DFT results

the reaction H2O* + O* → 2 OH* on Mo(110) by harmonic transition-state theory on r2SCAN+rVV10//rev-vdW-DF2 (remark: the same calculation in rev-vdW-DF2 missed its lab check on barriers; a lower minimum lies just before the saddle) -> log10(k_f/s⁻¹) at 200 °C, per site at unit coverages 10.6, log10(k_f/s⁻¹) at 300 °C, per site at unit coverages 10.8, log10(k_f/s⁻¹) at 400 °C, per site at unit coverages 10.9
*AlCl3 + *CoCl2 → *AlCl4 + *CoCl on the mixed Al/Co-terminated CoAl(110) surface by harmonic transition-state theory on rev-vdW-DF2 (remark: this method missed its lab check on barriers; only an estimate, as no saddle converged) -> log10(k_f/s⁻¹) at 200 °C, per site at unit coverages 0.7, log10(k_f/s⁻¹) at 300 °C, per site at unit coverages 2.7, log10(k_f/s⁻¹) at 400 °C, per site at unit coverages 4.1
reaction HCOOH* + O* → HCOO* + OH* on Ru(0001) precovered with 11.8 O per nm², slab cell with a surface area of 1.02 nm² by harmonic transition-state theory on optB88-vdW//rev-vdW-DF2 (remark: the same calculation in rev-vdW-DF2 missed its lab check on clean surfaces' barriers) -> log10(k_f/s⁻¹) at 200 °C, per site at unit coverages 6.5, log10(k_f/s⁻¹) at 300 °C, per site at unit coverages 7.4, log10(k_f/s⁻¹) at 400 °C, per site at unit coverages 8.1, common logarithm of the rate constant of the back reaction in s⁻¹ per site, at 300 °C and unit coverages 7.3
the reaction Al(CH3)2Cl* → Al(CH3)2* + Cl* on Al-terminated θ-CuAl2(001) precovered with 21.9 Cu per nm², 1.46 nm² cell by harmonic transition-state theory on RPBE//rev-vdW-DF2 (remark: the surface itself rearranges; the layer rearranges into a lower form than its reference; an adsorbed state may be short-lived; it may split as it lands; the layer has a lower arrangement that the search missed; the barrier may be too high, as the path starts above the reactants' lowest state; counts from the reactant's rearranged layer; the top may be too high, as its layer is in a higher form than the reactant's; the layer is metastable) -> log10 of the rate constant of the forward reaction in s⁻¹ at 200 °C 1.4, log10 of the rate constant of the forward reaction in s⁻¹ at 300 °C 3.5, log10 of the rate constant of the forward reaction in s⁻¹ at 400 °C 4.9
elementary step acac* + CH3OH* -> Hacac* + CH3O* on the Pt(111) surface, Hacac: acetylacetone (enol), acac: acetylacetonate by harmonic transition-state theory on RPBE//rev-vdW-DF2 -> log10(k_f/s⁻¹) at 200 °C, per site at unit coverages 6.1, log10(k_f/s⁻¹) at 300 °C, per site at unit coverages 7.1, log10(k_f/s⁻¹) at 400 °C, per site at unit coverages 7.9, common logarithm of the rate constant of the back reaction in s⁻¹ per site, at 300 °C and unit coverages 13.1
the reaction SiH3N(CH3)2* → SiH2N(CH3)2* + H* on Si-terminated TaSi2(10-12) by harmonic transition-state theory on r2SCAN+rVV10//rev-vdW-DF2 (remark: the same calculation in rev-vdW-DF2 missed its lab check on barriers) -> log10 of the rate constant of the forward reaction in s⁻¹ at 200 °C 12.7, log10 of the rate constant of the forward reaction in s⁻¹ at 300 °C 12.8, log10 of the rate constant of the forward reaction in s⁻¹ at 400 °C 12.9, common logarithm of the rate constant of the back reaction in s⁻¹ per site, at 300 °C and unit coverages 7.9, log10 of the reactive uptake coefficient per gas-surface collision at T = 300 °C 0.0
surface reaction Rh(acac)(CO)(ads) → Rh(CO)(ads) + acac(ads) on Rh(211), acac: acetylacetonate by harmonic transition-state theory on rev-vdW-DF2 (remark: this method missed its lab check on barriers) -> log10 of the rate constant of the forward reaction in s⁻¹ at 200 °C 8.1, log10 of the rate constant of the forward reaction in s⁻¹ at 300 °C 8.8, log10 of the rate constant of the forward reaction in s⁻¹ at 400 °C 9.3, common logarithm of the rate constant of the back reaction in s⁻¹ per site, at 300 °C and unit coverages 8.1
decomposition of surface-bound CH3CH2OH to surface-bound CH2CH2OH and H on Ir(111) with 11.6 coadsorbed F atoms per nm², slab cell with a surface area of 1.03 nm² by harmonic transition-state theory on r2SCAN+rVV10//rev-vdW-DF2 (remark: the same calculation in rev-vdW-DF2 missed its lab check on clean surfaces' barriers) -> log10 of the rate constant of the forward reaction in s⁻¹ at 200 °C 8.6, log10 of the rate constant of the forward reaction in s⁻¹ at 300 °C 9.3, log10 of the rate constant of the forward reaction in s⁻¹ at 400 °C 9.7, common logarithm of the rate constant of the back reaction in s⁻¹ per site, at 300 °C and unit coverages 7.6
acac detachment on Al/Ni-terminated NiAl(110) (Al(CH3CH(CH2)CH3)(acac) → Al(CH3CH(CH2)CH3) + acac, all species adsorbed), acac: acetylacetonate by harmonic transition-state theory on RPBE//rev-vdW-DF2 (remark: DFT didn't follow the whole path) -> log10 of the rate constant of the forward reaction in s⁻¹ at 200 °C 1.0, log10 of the rate constant of the forward reaction in s⁻¹ at 300 °C 3.0, log10 of the rate constant of the forward reaction in s⁻¹ at 400 °C 4.4, common logarithm of the rate constant of the back reaction in s⁻¹ per site, at 300 °C and unit coverages 8.8
the reaction CH3CH2CH3* → CH3CH2CH2* + H* on W(110) by harmonic transition-state theory on RPBE//rev-vdW-DF2 (remark: the reactant is unbound in this method, so this means little) -> log10 of the rate constant of the forward reaction in s⁻¹ at 200 °C 3.9, log10 of the rate constant of the forward reaction in s⁻¹ at 300 °C 5.3, log10 of the rate constant of the forward reaction in s⁻¹ at 400 °C 6.4
H loss from adsorbed Mo(NH2)Br2 to give Mo(NH)Br2* and H* on β-Mo2N(001) with Mo/N termination by harmonic transition-state theory on rev-vdW-DF2 (remark: this method missed its lab check on barriers) -> log10 of the rate constant of the forward reaction in s⁻¹ at 200 °C 0.7, log10 of the rate constant of the forward reaction in s⁻¹ at 300 °C 3.0, log10 of the rate constant of the forward reaction in s⁻¹ at 400 °C 4.6, common logarithm of the rate constant of the back reaction in s⁻¹ per site, at 300 °C and unit coverages 1.3
splitting of chemisorbed SiF3CH3 into adsorbed SiF2CH3 and a fluorine adatom on Si-terminated C54-type TiSi2(111) by harmonic transition-state theory on r2SCAN+rVV10//rev-vdW-DF2 (remark: the same calculation in rev-vdW-DF2 missed its lab check on barriers) -> log10 of the rate constant of the forward reaction in s⁻¹ at 200 °C 1.2, log10 of the rate constant of the forward reaction in s⁻¹ at 300 °C 3.1, log10 of the rate constant of the forward reaction in s⁻¹ at 400 °C 4.4, common logarithm of the rate constant of the back reaction in s⁻¹ per site, at 300 °C and unit coverages 5.8, log10 of the reactive uptake coefficient per gas-surface collision at T = 300 °C -10.1
SiCl(CH3)2* → Si(CH3)2* + Cl* on Co(0001) by harmonic transition-state theory on rev-vdW-DF2 (remark: this method missed its lab check on barriers) -> log10 of the rate constant of the forward reaction in s⁻¹ at 200 °C 12.1, log10 of the rate constant of the forward reaction in s⁻¹ at 300 °C 12.1, log10 of the rate constant of the forward reaction in s⁻¹ at 400 °C 12.2, common logarithm of the rate constant of the back reaction in s⁻¹ per site, at 300 °C and unit coverages 8.3